DFT results

With DFT (r2SCAN), we obtain for Sn2CuAs3 (Cc, monoclinic) (shear strain of +3% between the [100] and [010] directions) an average nearest-neighbour interatomic distance of 2.458 angstrom, a shortest As–neighbor distance in the first coordination shell of 2.363 angstrom and a longest center-to-vertex distance in the As coordination polyhedron of 2.675 angstrom.
With DFT (r2SCAN), we obtain for Hf2Nb2B3 (C2/m) (on the lattice of Hf2Nb2C3) an average nearest-neighbour interatomic distance of 2.222 angstrom and a ⟨dNN⟩ (B site, 6-fold coordination) of 2.269 angstrom.